Simulation summary

Compound; Space group; Case; Theory; Remark; Result
Pd-Cu-Au compound Pd3CuAu; #15; Mössbauer signal from 197Au nuclei; DFT (r2SCAN); -; "quadrupole splitting ΔEQ of Au -0.57 mm/s; Vzz at the Au nucleus -5.25 ×10²¹ V/m²; EFG asymmetry (Au) 0.34"
Sc-Hf-Zn compound ScHfZn2; #123; -; DFT (r2SCAN); -; "E above hull 18 meV/atom; atomization energy per atom 3.65 eV atom⁻¹; Fermi-level density of states 0.61 per eV per atom; γ_band 5.76 mJ/(mol K²); formation energy E_f calculated with spin–orbit coupling (SOC) -0.312 eV atom⁻¹"
Y-Ir-Au compound Y6Ir5Au; #71; -; DFT (r2SCAN); -; "Vzz at the Au nucleus -2.26 ×10²¹ V/m²; EFG asymmetry (Au) 0.47; absolute value of eQV_zz/h at the gold nucleus 29.9 MHz; highest pure quadrupole resonance frequency of gold 15.5 MHz"
potassium nickel iridium bromide (KNiIrBr6); #149; -; r2SCAN+U+rVV10; -; "Vzz at the Ir nucleus 2.11 ×10²¹ V/m²; EFG asymmetry (Ir) 0.00; absolute value of eQV_zz/h at the iridium nucleus 41.6 MHz; highest pure quadrupole resonance frequency of iridium 20.8 MHz"
VPt6Au; P4/mmm; -; r2SCAN+SOC; -; "magnetocrystalline anisotropy coefficient -0.25 MJ/m³; E_MAE -0.19 meV per magnetic atom"
CaGeO3 perovskite; #62; Ge self-interstitial; r2SCAN with HSE06 band edges; further charges may be stable; classical barrier for nonradiative hole capture in charge state +2 0.22 eV
Fe-Ir-Pt compound Fe6IrPt5; #71; Mössbauer signal from 193Ir nuclei; DFT (r2SCAN); -; "quadrupole splitting ΔEQ of Ir 0.43 mm/s; Vzz at the Ir nucleus 2.77 ×10²¹ V/m²; EFG asymmetry (Ir) 0.28"
W-Rh-Pt compound WRhPt4; #47; -; DFT (r2SCAN); -; EFG asymmetry (W) 0.62
Zr-V-Pd compound ZrVPd6; #123; -; r2SCAN+SOC; -; "magnetocrystalline anisotropy coefficient 0.0070 MJ/m³; E_MAE 0.0054 meV per magnetic atom"
francium copper fluoride (Fr2CuF8); #139; -; DFT (r2SCAN); -; absolute value of the spin moment μS at the Cu site (SOC included) 0.52 μ_B
Cu3VSe4(110)/InSb(110); -; -; r2SCAN+rVV10; -; work of separation 0.45 J/m²
barium magnesium antimonide (Ba2Mg2Sb3); #12; -; HSE06+SOC; -; "intrinsic Seebeck coefficient along the direction of highest electrical conductivity at 300 K 121 μV K⁻¹; undoped Seebeck coefficient along the second-best conducting direction at 300 K -255 μV K⁻¹; undoped Seebeck coefficient along the second-best conducting direction at 900 K -39 μV K⁻¹"
Ir2VSi; P4/mmm; -; DFT (r2SCAN); -; "Vzz at the Ir nucleus -2.34 ×10²¹ V/m²; EFG asymmetry (Ir) 0.82; absolute value of eQV_zz/h at the iridium nucleus 46.2 MHz; highest pure quadrupole resonance frequency of iridium 25.6 MHz"
bismuth molybdenum oxide (Bi10Mo3O24); #5; substitutional C on the O site, Wyck. 4c, x/a = 0.18, y/b = 0.14, z/c = 0.84; r2SCAN with HSE06 band edges; further charges may be stable; FWHM at 300 K of the luminescence from electron capture by a centre of charge -1 0.54 eV
NaV2Br8; C2/m; -; hybrid DFT (HSE06); -; computed electronic band gap 0.25 eV
As2Te2Se; #166; valence-band holes; HSE06+SOC; -; thermopower S with 1e+18 carriers/cm³ at 900 K 54 μV K⁻¹
ZnIn2Te3S; #1; -; r2SCAN+rVV10; -; "rms vibrational amplitude of Zn in the a direction at 298 K 0.128 Å; rms displacement of Zn along the b axis at 298 K 0.130 Å; rms thermal displacement of Zn atoms parallel to c at 298 K 0.127 Å; rms vibrational amplitude of In in the a direction at 298 K 0.126 Å; rms displacement of In along the b axis at 298 K 0.124 Å; rms thermal displacement of In atoms parallel to c at 298 K 0.119 Å"
Fe2Cl3F; C2/m; -; r2SCAN+U+rVV10; -; "θCW 8.4 K; lowest magnon velocity 0.30 km s⁻¹"
iron iridium zinc germanide (FeIr4Zn2Ge); #123; -; DFT (r2SCAN); -; "Vzz at the Ir nucleus 4.67 ×10²¹ V/m²; EFG asymmetry (Ir) 0.55; absolute value of eQV_zz/h at the iridium nucleus 92.1 MHz; highest pure quadrupole resonance frequency of iridium 48.3 MHz"
lanthanum tantalum nitride (La3TaN4); #31; -; DFT (r2SCAN); -; magnetization M 0.00 Bohr magnetons per atom
FeNi3Al; C2/m; -; r2SCAN+SOC; -; "magnetocrystalline anisotropy coefficient 0.26 MJ/m³; E_MAE 0.030 meV per magnetic atom; anisotropy field Ba 0.82 T; dimensionless magnetic hardness (κ) 0.72; theoretical (BH)_max 126 kJ/m³"
Co-Pd-Pt compound CoPd4Pt3; #12; -; r2SCAN+SOC; -; "Co orbital moment for magnetization along [1 0 0.91] 0.065 μ_B; Co orbital moment for magnetization along the b axis 0.073 μ_B"
F-43m InAs(111)A on Pnma MgB4(100); -; -; r2SCAN+rVV10; -; interfacial dipole 0.43 eV
Sr3GeO5; #130; Ge self-interstitial, under the most favorable growth conditions for the defect; r2SCAN with HSE06 band edges; further charges may be stable; "energy of formation for net charge +3 with the electron chemical potential at the VBM -1.79 eV; energy of formation for net charge +2 with the electron chemical potential at the VBM -1.03 eV"